Simulation summary

Formula & Space group & Case & Functional & Remark & Result \\
\hline
MnCoPt6 & P4/mmm & Ga substituting for Co, 1 in 4 & r2SCAN+rVV10 & not the ground state & mean density of states in a window of roughly ±0.4 eV centred on E_F 0.740 states/eV per atom; spin polarization around the Fermi energy -2.56 %; maximum spin magnetic moment on a single atom 4.171 Bohr magnetons \\
monoclinic ScLuY2O6 & P2_1/c, monoclinic & - & DFT-HSE06 & - & unit-cell edge length a 8.152 Å; b-axis length 5.476 Å; unit-cell parameter c 5.768 Å; volumetric mass density 6.370 g/cc; ⟨d_NN⟩ 2.146 Å; cell angle beta (conventional cell) 91.02 deg \\
rhombohedral Al4Rh3(0001) surface & R-3m, rhombohedral & 13.4 Å thick layer & DFT-PBEsol & - & WF 4.45 eV \\
tetragonal BiCu2LaO2Te2 & P4mm, tetragonal & neutral missing O atom, 32 atoms per supercell & DFT-PBEsol & doubtful: the average over energy may be far from the value at the Fermi level itself, and can even change the other way & mean density of states in a window of roughly ±0.4 eV centred on E_F 0.092 states/eV per atom \\
Nb8In & I4/mmm & (110) surface, 20.8 Å film & DFT-r2SCAN & - & surface energy γ 2.58 J m⁻² \\
triclinic VTa7C8 & P-1, triclinic & B dopant on a C site (site 4 of 4), 1 in every 16 substituted & DFT-r2SCAN & - & mean density of states in a window of roughly ±0.4 eV centred on E_F 0.334 states/eV per atom \\
TiTa4Nb5 & P4/mmm & - & DFT-HSE06 & - & calculated band gap 0.00 eV \\
cubic Rb3AsS4 & I-43m, cubic & - & DFT-PBEsol & - & reciprocal of the direction-averaged inverse hole effective mass 1.808 m_0 \\
tetragonal Al7Cu & P4/mmm, tetragonal & neutral Cu antisite on the Al site (site 4 of 4), 32-atom host supercell, Al-rich regime & DFT (LDA) & doubtful: it includes the strain energy of another functional's geometry & energy of formation -0.09 eV \\
rhombohedral W2TaB6 & R-3m, rhombohedral & - & DFT-PBEsol & - & compression modulus 324 GPa \\
monoclinic Sn3Ge7Si2 & C2, monoclinic & neutral missing Ge atom (site 3 of 6), 36 atoms per supercell & DFT-r2SCAN & - & average displacement of first-nearest-neighbor atoms away from the defect site -0.204 Å; largest displacement magnitude among host-lattice atoms 0.410 Å \\
Ir2Cu3 & R-3m & (10-11) surface, 9.2 Å film & DFT-PBEsol & - & calculated band gap 0.00 eV \\
tetragonal Al5NiHf & P4/mmm, tetragonal & - & DFT-PBEsol & - & mean density of states in a window of roughly ±0.4 eV centred on E_F 0.384 states/eV per atom \\
Y3Ir2AgIn3 & P31m & Pd substituting for Ir, 1 in 6 & mTASK & - & mean density of states in a window of roughly ±0.4 eV centred on E_F 0.510 states/eV per atom \\
tetragonal Co9YSi2 & I4_1/amd, tetragonal & Zn dopant on a Si site, 1 in every 4 substituted & DFT-PBEsol & - & mean density of states in a window of roughly ±0.4 eV centred on E_F 1.204 states/eV per atom; spin polarization around the Fermi energy -44.13 %; net magnetic moment of the simulation cell (spin only) 19.55 Bohr magnetons; maximum spin magnetic moment on a single atom 1.256 Bohr magnetons \\
CaHf3N4 & P63/mmc & Cd substituting for Ca, 1 in 6 & DFT-HSE06 & - & substitutional energy 3.30 eV \\
monoclinic Al2NiPtCo4 & C2/m, monoclinic & Zn dopant on an Al site, 1 in every 8 substituted & DFT-PBEsol & - & substitutional energy 1.06 eV \\
cubic AlOsMoLi & F-43m, cubic & - & DFT-PBEsol & - & average volume per atom 13.6 Å^3/atom \\
tetragonal Al6GaYN8 & P-42m, tetragonal & Ba dopant on an Y site, 1 in every 4 substituted & MS0 & doubtful: it includes the strain energy of another functional's geometry & substitutional energy 5.75 eV \\
cubic Cu3AsS4 & P-43m, cubic & vanadium dopant on an As site, 1 in every 4 substituted & r2SCAN+rVV10+SOC & doubtful: the average over energy may be far from the value at the Fermi level itself, and can even change the other way & mean density of states in a window of roughly ±0.4 eV centred on E_F 0.331 states/eV per atom \\
SrCuO2 & - & (100) film, about 9 Å thick, with Zn for the outermost Cu & DFT-PBEsol & - & ⟨d_NN⟩ 2.019 Å; z_max − z_min of the atomic positions 7.785 Å; nearest-neighbor distance between a substituted site and the rest of the film 1.954 Å \\
rhombohedral Pt2TiZrSi2(11-20) surface & R3m, rhombohedral & 6.3 Å thick layer & DFT-PBEsol & - & WF 4.08 eV \\
orthorhombic CdPb2Te3(001) surface & Immm, orthorhombic & 19.9 Å thick layer & DFT-HSE06 & - & calculated minimum vertical band gap 0.729 eV \\
monoclinic In5CuPd6 & C2/m, monoclinic & neutral missing Pd atom (next to 2 Cu, 6 In and 6 Pd), 24 atoms per supercell & r2SCAN+SOC & - & mean density of states in a window of roughly ±0.4 eV centred on E_F 0.357 states/eV per atom \\
rhombohedral GaAgMgBa & R3m, rhombohedral & neutral Mg antisite on the Ag site, relative to the pure elements, supercell of 32 atoms & DFT-PBEsol & - & energy of formation 0.59 eV \\
monoclinic ScYO4 & Cm, monoclinic & - & DFT-PBEsol & - & unit-cell edge length a 6.661 Å; b-axis length 3.543 Å; unit-cell parameter c 5.892 Å \\
La2Au3Ag & Fmmm & Hg substituting for Au (site 1 of 2), 1 in 18 & HSE03 & - & mean density of states in a window of roughly ±0.4 eV centred on E_F 0.652 states/eV per atom \\
Ni6Zn2C & P4/mmm & - & DFT-PBEsol & - & unit-cell edge length a 3.697 Å; unit-cell parameter c 6.925 Å \\
monoclinic CuAsTe3 & P2_1, monoclinic & Bi dopant on an As site, 1 in every 8 substituted & SevenNet-l3i5 (machine-learned potential) & doubtful & substitutional energy -0.65 eV \\
La5Ag4Cu & P4/mmm & (101) surface, 3.6 Å film & DFT-r2SCAN & - & ⟨d_NN⟩ 2.886 Å; slab thickness between the outermost nuclei 2.342 Å; minimum nearest-neighbour distance 2.740 Å \\
tetragonal In2CuAgTe4(100) surface & I-42m, tetragonal & 15.8 Å thick layer & DFT-r2SCAN & - & calculated band gap 0.38 eV \\
Ge8S3Se5 & P1 & neutral Ge vacancy (site 6 of 6), 32-atom cell, from the pure elements & rVV10 & - & energy of formation 1.77 eV \\